When the (001) surface of SnGe2O6 [C2/c] (5.3 Å film) is calculated with HSE06@PBE, the computed smallest direct gap is 3.085 eV.

When a (11-20) slab of rhombohedral In<sub>3</sub>GaP<sub>4</sub> [R3m, rhombohedral] (d<sub>slab</sub> = 6.1 Å) is calculated with DFT-PBEsol, the surface formation energy is 0.73 J m⁻².

When Mg5ZnO6 [C2/m] is calculated with DFT-r2SCAN, the computed largest spacing between adjacent energy levels near the Fermi level is 4.368 eV and the computed gap between the highest occupied and lowest unoccupied levels is 4.368 eV.

When a (001) surface slab of KI (ca. 11 Å thick, outermost potassium exchanged for rubidium) is calculated with DFT-PBEsol, the ionization energy is 5.53 eV.

When a sheet of Mo2SeSTe2 is calculated with PET-MAD-S 1.6 (machine-learned potential) (remark: doubtful: the cell and its end members may not have kept one structure), the mixing energy relative to isostructural MoSTe and MoSeTe sheets is -4.137 meV per atom.

We ran DFT-r2SCAN on the (100) surface of HfSnS4 [P21] (18.6 Å film) and found that its electron affinity is 5.88 eV.

We ran PBE+D3(BJ) on tetragonal GaAl<sub>4</sub>As<sub>4</sub>P [I-4, tetragonal] (remark: doubtful) and found that its m<sub>e</sub>* is 0.34 m_e.

We ran SevenNet-l3i5 (machine-learned potential) on Ga<sub>Ge</sub> in orthorhombic Pt<sub>2</sub>GeSi [Pmc2<sub>1</sub>, orthorhombic] (sublattice concentration 1/8) and found that its substitution energy is -0.41 eV.